compound, system, method, remark, hafnium 4f7/2 ionisation energy referred to the adsorbate-free surface's vacuum level after calibration against a single measured line [eV]
hydroxylated (1̄11) face of monoclinic-phase HfO₂ bearing 2.3 terminal and 2.3 bridging OH groups per square nanometer, "surface Hf atom (bonded to 6 O, and to N of the adsorbate; 1.5 Å below the adsorbate-free surface's top heavy atom) beside intact adsorbed HfCp(NMe2)3, at a coverage of 0.76/nm²", r2SCAN ΔSCF on r2SCAN+rVV10 geometries, "its lab check passed, but had no case like this; its calibration, in a metal, may not carry over; less sure for a transition metal in a compound", 21.45
α-cristobalite SiO₂(101) slab with single (Q3) silanols at a coverage of 4.9 nm⁻², "Hf atom (in C3H7Cl2HfO; bonded to O and 2 Cl, and to 2 O of the surface) of the adsorbed product of the step O-HfCl3* + iPrOH → O-HfCl2(OiPr)* + HCl (earlier: HfCl4 binds at O-H and loses Cl as HCl), at a coverage of 0.61/nm²", r2SCAN ΔSCF on r2SCAN+rVV10 geometries, "its lab check passed, but had no case like this; its calibration, in a metal, may not carry over; the product may have lower forms; less sure for a transition metal in a compound", 22.70